Computed values

| compound | system | method | remark | minimum bond distance r$_{min}$(Al–N) [angstrom] | longest Al–N bond [angstrom] | Al–Cl bond length to the adsorbate [angstrom] |
|---|---|---|---|---|---|---|
| clean (10$\bar{1}$0)-oriented AlN surface | surface Al atom (bonded to 3 N, and to Cl of the adsorbate; 0.1 Å below the adsorbate-free surface's top heavy atom) beside reacted BCl3 (split into BCl2 (on Al and N) and Cl (on Al)), surface coverage 1.08 nm⁻² | r²SCAN+rVV10 | other products may be lower | 1.80 | 1.92 | 2.52 |